Simulation summary

oxygen on a monolayer of Mo on W(110), after 13.7 L of O2 at 350 K was studied in kinetic Monte Carlo on r2SCAN (VASP), where its O coverage equals 0.30 ML.

Within HSE06 (VASP, free layers: 2, k points: 12, layers: 4), O/Zr(0001) (ε = +0.7%) is found to have a ΔE_ads(O, 1/2 → 1 ML) of -5.26 eV.

Si-site P at the junction of amorphous Ti0.50(Si,Ge)0.50 with Si0.5Ge0.5 (wide sample no. 3, plane 4, site no. 2, local environment: 1 Ge, 3 Si) was studied in HSE06 (our DFT code, unrelaxed), where its bulk-to-site segregation energy equals -0.86 eV and its ΔΦBn equals -0.393 eV.

substitutional Sn on Ge site 3, coordinated by 1 Ti, 2 Ge and 1 Si, in atomic layer 1 of the Si0.5Ge0.5/amorphous Ti0.33(Si,Ge)0.67 interface (sample 2) was studied in a tunnelling model on HSE06+SOC, where its log₁₀ of the contact resistance-area product in Ω·cm² equals -8.49.

oxygen on the (111) face of palladium was studied in HSE06 (our DFT code, free layers: 2, k points: 12, layers: 4), where its adsorption energy ΔE_O at θ = 1/4 ML equals -1.34 eV and its work function change at 1/4 ML equals 0.66 eV.

the As dopant occupying Si site 2 in layer 3 of an amorphous Ti0.50(Si,Ge)0.50 contact to Si0.5Ge0.5 (2 Ge and 2 Si nearest neighbors, sample 12) was studied in HSE06+SOC, where its bulk-to-site segregation energy equals -0.79 eV and its ΔΦBn equals -0.920 eV.

a Σ27(115) grain boundary in Cu with its roomy atom taken out and S for its tight atom, in a 2-fold cell was studied in r2SCAN (our DFT code, on a learned potential's structure, transmission mesh ang: 130), where its grain boundary specific resistivity equals 0.507 fΩ m².

O* on the Ru(0001)-supported Cu monolayer with +3% applied strain was studied in the mean of r2SCAN and BEEF-vdW, where its adsorption energy ΔE_O at θ = 1/4 ML equals -1.98 eV, its oxygen adsorption energy for the coverage step from 1/4 to 1/2 ML equals -1.00 eV, its ΔE_ads(O, 1/2 → 1 ML) equals 0.39 eV and its energy to exchange the top two layers with adsorbed oxygen equals 0.29 eV/atom.

Within PET-MAD (a learned potential, grain ang: 18, relaxed ang: 12), a Σ27(115) CSL boundary in iridium with interstice 1 occupied by B, the loose-site host atom replaced by S and the tight-site host atom by Si is found to have a segregation energy normalised per defect of -1.35 eV, a grain boundary energy (GBE) of -0.21 J m⁻² and a grain boundary excess volume of 1.23 Å.

S diffusion along Si⁴⁺–N_O–Si⁴⁺ in a-SiO2 (model B, crossing 1, ∠Si–O–Si = 114°) at strain ε = -2.1% was studied in r2SCAN (VASP, on a learned potential's structure, repeats: 2x2x1), where its Em equals 0.58 eV.

Within r2SCAN, the antimony atom replacing silicon at site 5 of layer 1, next to 4 Ti and 2 Si atoms, in wide sample 4 of an amorphous Ti0.50(Si,Ge)0.50 contact to Si0.5Ge0.5 is found to have a dopant-induced volume change ΔV of 12.4 Å^3, an energy remaining after the dopant is removed of 0.0019 eV and an unrecovered volume change after removing the dopant (magnitude) of 0.067 Å^3.

As for Si in plane 3 (site 4, with 4 Si as neighbours) at a contact of amorphous Ti0.50Si0.50 on Si, sample 14 was studied in r2SCAN, where its dopant-induced volume change ΔV equals 4.54 Å^3, its energy remaining after the dopant is removed equals 0.00042 eV and its unrecovered volume change after removing the dopant (magnitude) equals 0.12 Å^3.

Within the mean of r2SCAN and BEEF-vdW, oxygen on Ir(111), after 30 L of O2 at 400 K is found to have an adsorption energy of the last O atoms added of -1.26 eV and an average adsorption energy E_ads per oxygen adatom of -1.40 eV.

Within r2SCAN, the S-substituted Mo Σ3(110) twist grain boundary (loose site) is found to have a segregation energy normalised per defect of -0.99 eV, a grain boundary energy (GBE) of -0.0600 J m⁻² and a grain boundary excess volume of 0.660 Å.

a Σ13(510) molybdenum grain boundary containing a monovacancy at the small-volume site was studied in r2SCAN (VASP, on a learned potential's structure, cutoff ev: 450, mesh ang: 32, semicore: True), where its segregation energy normalised per defect equals -2.96 eV and its grain boundary energy (GBE) equals 2.02 J m⁻².

Within kinetic Monte Carlo on r2SCAN (VASP, hop ceiling: 8), O_ads on Rh(111) (O2 dose 1000 L, dosing temperature 250 K) is found to have an O coverage of 0.49 ML.

Sb_Si at the a-Ti0.50Si0.50/Si interface (wide sample 1, layer 2, site 7, nearest neighbors: 2 Ti, 4 Si) was studied in HSE06+SOC, where its bulk-to-site segregation energy equals -0.6 eV and its ΔΦBn equals -0.081 eV.

Within r2SCAN, Sn_Si at the a-Ti0.50Si0.50/Si contact (sample 11, plane 1, site 1, neighbours: 3 Ti, 3 Si) is found to have a dopant-induced volume change ΔV of 6.97 Å^3, an energy remaining after the dopant is removed of 0.00060 eV and an unrecovered volume change after removing the dopant (magnitude) of 0.043 Å^3.

O_ads on Pt(111) (O2 dose 3 L, dosing temperature 250 K) was studied in kinetic Monte Carlo on the mean of r2SCAN and BEEF-vdW (remark: a saddle wasn't confirmed), where its O coverage equals 0.00 ML.

wide model 5 of the a-Ti0.50Si0.50/Si interface with P_Si in plane 4 (site 7, 4 Si in the first shell) was studied in r2SCAN (VASP, unrelaxed, cells: 2), where its bulk-to-site segregation energy equals -0.42 eV and its ΔΦBn equals -0.497 eV.

Within r2SCAN (VASP, relaxed, arrangements: 3, force limit: 0.04), Si hopping along Si⁰-Si²⁺-O at a rough Si(001)/SiO2 interface (entry 30: Si-Si 2.35 Å, Si-O-Si 144°) is found to have a defect formation energy E_form, taking the atom in crystalline silicon as the reference of 4.22 eV.

Within HSE06 (VASP, on a learned potential's structure, cutoff ev: 700, fock grid: Normal), O diffusion via O-Si⁴⁺-O around site 40 in model D of amorphous SiO2 (Si-O-Si bond angles of 123° and 128°) is found to have a defect formation energy E_form, taking the atom in crystalline silicon as the reference of 3.75 eV.

O_ads on Co(0001) (O2 dose 30 L, dosing temperature 200 K) was studied in BEEF-vdW (VASP, hop ceiling: 0.03), where its adsorption energy of the last O atoms added equals -1.31 eV and its average adsorption energy E_ads per oxygen adatom equals -2.22 eV.

Within HSE06 (VASP, on relaxed structures, arrangements: 3), the K jump across Si(II)-O-Si(IV) bridge no. 15 (bond angle 142°) in model A of the SiO2/Si(001) interface is found to have a defect formation energy E_form, taking the atom in crystalline silicon as the reference of -6.48 eV.